DFT results

PET-OMAD-S (machine-learned potential) predicts that Zn₂GaZr in I4/mmm has a VRH shear modulus G of 25.83 GPa, a Young's modulus E in the Hill approximation of 70.94 GPa, a C11 of 140.8 GPa, a C12 of 88.17 GPa, a C13 of 79.91 GPa and a C33 of 93.41 GPa.

GGA-PBEsol predicts that Ga₄PAs₂Sb in Pmm2 has a VRH shear modulus G of 41.63 GPa, a Young's modulus E in the Hill approximation of 103.5 GPa, a Hill-averaged Poisson ratio of 0.243, a theoretical Vickers hardness (Hv, empirical model) of 6.286 GPa and a polycrystalline longitudinal sound velocity of 4.870 km/s.

PET-OMat-S (machine-learned potential) gives SrPbMo2O8 in I-4 a VRH shear modulus G of 26.03 GPa, a Young's modulus E in the Hill approximation of 68.76 GPa, a maximum zone-centre vibrational frequency of the computational cell of 810.7 1/cm, an energy of mixing ΔE_mix (reference states: PbMoO₄ and SrMoO₄, both in space group I41/a) of -0.413 meV/atom, a Hill-averaged Poisson ratio of 0.321 and a polycrystalline longitudinal sound velocity of 4.219 km/s.

PET-OMAD-S (machine-learned potential) gives Ir₃Nb in R3̄m a VRH shear modulus G of 191.2 GPa, a Young's modulus E in the Hill approximation of 474.4 GPa, a C11 of 493.6 GPa, a C12 of 209.5 GPa, a C44 of 233.4 GPa and a maximum zone-centre vibrational frequency of the computational cell of 217.3 1/cm.

PET-OMAD-S (machine-learned potential) gives Al₃P₂As in P3m1 a VRH shear modulus G of 40.02 GPa, a Young's modulus E in the Hill approximation of 102.5 GPa, a C11 of 140.2 GPa, a C12 of 52.25 GPa, a C13 of 42.17 GPa and a C33 of 147.6 GPa.

MACE-MPA-0 (machine-learned potential) predicts that AlZnTi₂ in I4/mmm has a VRH shear modulus G of 65.63 GPa, a Young's modulus E in the Hill approximation of 166.9 GPa, a C11 of 178.7 GPa, a C12 of 83.86 GPa, a C13 of 100.8 GPa and a C33 of 166.1 GPa.

PET-OMat-S (machine-learned potential) gives Ta₅HfC₆ in P3̄m1 a VRH shear modulus G of 183.6 GPa, a Young's modulus E in the Hill approximation of 457.0 GPa, a C11 of 531.2 GPa, a C12 of 165.0 GPa, a C13 of 198.8 GPa and a C33 of 495.8 GPa.

MACE-MPA-0 (machine-learned potential) gives Al₂Ga₂As₃Sb in Cmm2 a VRH shear modulus G of 29.12 GPa, a Young's modulus E in the Hill approximation of 75.47 GPa, a Hill-averaged Poisson ratio of 0.296, a theoretical Vickers hardness (Hv, empirical model) of 4.397 GPa, a polycrystalline longitudinal sound velocity of 4.732 km/s and a transverse sound velocity vt of the polycrystalline aggregate of 2.547 km/s.

r2SCAN meta-GGA gives HgAgCuSiTe₄ in I4̄ a VRH shear modulus G of 18.68 GPa, a Young's modulus E in the Hill approximation of 49.70 GPa, a maximum zone-centre vibrational frequency of the computational cell of 343.0 1/cm, an energy of mixing ΔE_mix (reference states: Cu₂HgSiTe₄ and Ag₂HgSiTe₄, both in space group I4̄2m) of 0.157 meV/atom, a Hill-averaged Poisson ratio of 0.330 and a polycrystalline longitudinal sound velocity of 3.404 km/s.

MACE-MPA-0 (machine-learned potential) gives Al₃CuY₂ in P3m1 a VRH shear modulus G of 49.29 GPa, a Young's modulus E in the Hill approximation of 119.6 GPa, a C11 of 151.9 GPa, a C12 of 42.97 GPa, a C13 of 40.93 GPa and a C33 of 90.54 GPa.

PET-OMAD-S (machine-learned potential) predicts that AlW₂ZrC₂ in P6₃/mmc has a VRH shear modulus G of 129.4 GPa, a Young's modulus E in the Hill approximation of 323.5 GPa, a C11 of 370.2 GPa, a C12 of 138.8 GPa, a C13 of 146.1 GPa and a C33 of 342.4 GPa.

PET-MAD-S 1.6 (machine-learned potential) gives ZrScSi₂As₂ in P4mm a VRH shear modulus G of 32.92 GPa, a Young's modulus E in the Hill approximation of 88.71 GPa, a C11 of 184.5 GPa, a C12 of 53.91 GPa, a C13 of 65.43 GPa and a C33 of 137.5 GPa.

HSE06 hybrid DFT gives BaSbAs in Amm2 a VRH shear modulus G of 21.46 GPa, a Young's modulus E in the Hill approximation of 53.46 GPa, a Hill-averaged Poisson ratio of 0.246, a polycrystalline longitudinal sound velocity of 3.350 km/s, a transverse sound velocity vt of the polycrystalline aggregate of 1.945 km/s and a Debye temperature (elastic) of 201.2 K.

MACE-MPA-0 (machine-learned potential) predicts that InCdLiSe₃ in Cm has a VRH shear modulus G of 14.01 GPa, a Young's modulus E in the Hill approximation of 36.68 GPa, a Hill-averaged Poisson ratio of 0.309, a polycrystalline longitudinal sound velocity of 3.294 km/s, a transverse sound velocity vt of the polycrystalline aggregate of 1.733 km/s and a Debye temperature (elastic) of 190.1 K.

PET-OMAD-S (machine-learned potential) gives PtIrMoW in Pmmm a VRH shear modulus G of 177.7 GPa, a Young's modulus E in the Hill approximation of 447.3 GPa, a Hill-averaged Poisson ratio of 0.258, a polycrystalline longitudinal sound velocity of 5.397 km/s, a transverse sound velocity vt of the polycrystalline aggregate of 3.081 km/s and a Debye temperature (elastic) of 415.2 K.

MACE-MPA-0+D3(BJ) (machine-learned potential) predicts that Mg2CdZn3Te6 in P3m1 has a VRH shear modulus G of 15.18 GPa, a Young's modulus E in the Hill approximation of 41.02 GPa, a C11 of 67.88 GPa, a C12 of 38.74 GPa, a C13 of 29.23 GPa and a C33 of 83.18 GPa.

MACE-MPA-0 (machine-learned potential) gives Zn₂LiNaCs₂O₄ in Cm a VRH shear modulus G of 16.33 GPa, a Young's modulus E in the Hill approximation of 42.41 GPa, a Hill-averaged Poisson ratio of 0.299, a polycrystalline longitudinal sound velocity of 3.480 km/s, a transverse sound velocity vt of the polycrystalline aggregate of 1.863 km/s and a Debye temperature (elastic) of 239.5 K.

PET-OMat-S (machine-learned potential) predicts that In₄NiIr in P4/mmm has a VRH shear modulus G of 26.15 GPa, a Young's modulus E in the Hill approximation of 71.30 GPa, a C11 of 121.4 GPa, a C12 of 65.87 GPa, a C13 of 69.46 GPa and a C33 of 130.6 GPa.

GGA-PBEsol gives Sn₇STe₆ in R3̄m a VRH shear modulus G of 29.38 GPa, a Young's modulus E in the Hill approximation of 73.33 GPa, a C11 of 86.16 GPa, a C12 of 23.14 GPa, a C13 of 37.33 GPa and a C33 of 68.68 GPa.

revPBE0 predicts that Mg₂SiGeO₆ in C2/m has a VRH shear modulus G of 91.32 GPa, a Young's modulus E in the Hill approximation of 237.2 GPa, a maximum zone-centre vibrational frequency of the computational cell of 793.2 1/cm, an energy of mixing ΔE_mix (reference states: MgSiO₃ and MgGeO₃, both in space group Cmcm) of 9.450 meV/atom, a Hill-averaged Poisson ratio of 0.299 and a polycrystalline longitudinal sound velocity of 8.245 km/s.

SevenNet-0 (machine-learned potential) predicts that NiSr in P6₃/mmc has a VRH shear modulus G of 14.58 GPa, a Young's modulus E in the Hill approximation of 39.17 GPa, a C11 of 55.53 GPa, a C12 of 29.40 GPa, a C13 of 34.07 GPa and a C33 of 74.39 GPa.

PET-OMat-S (machine-learned potential) gives ZnCd₅TeS₃Se₂ in Cm a VRH shear modulus G of 15.48 GPa, a Young's modulus E in the Hill approximation of 41.84 GPa, a maximum zone-centre vibrational frequency of the computational cell of 276.3 1/cm, an energy of mixing ΔE_mix (reference states: Cd₅ZnS₄Se₂ and Cd₅ZnTe₄Se₂, both in space group Cm) of 22.41 meV/atom, a Hill-averaged Poisson ratio of 0.352 and a polycrystalline longitudinal sound velocity of 3.672 km/s.

PET-OMAD-S (machine-learned potential) gives ZrAuGa in F-43m a VRH shear modulus G of 53.58 GPa, a Young's modulus E in the Hill approximation of 142.2 GPa, a C11 of 188.5 GPa, a C12 of 111.1 GPa, a C44 of 66.62 GPa and a Hill-averaged Poisson ratio of 0.327.

PET-MAD-S 1.6 (machine-learned potential) gives ScRbTeSe in P1 a VRH shear modulus G of 23.10 GPa, a Young's modulus E in the Hill approximation of 57.16 GPa, a maximum zone-centre vibrational frequency of the computational cell of 265.3 1/cm, an energy of mixing ΔE_mix (reference states: RbScTe₂ and RbScSe₂, both in space group R3̄m) of 14.07 meV/atom, a Hill-averaged Poisson ratio of 0.237 and a polycrystalline longitudinal sound velocity of 3.848 km/s.